Calculated properties

orthorhombic La₂NCl₃ [No. 72] by r2SCAN -> strongest infrared line 333 cm-1, strongest infrared line's intensity 1660 km/mol, total infrared intensity 3926 km/mol, highest polar longitudinal frequency 549 cm-1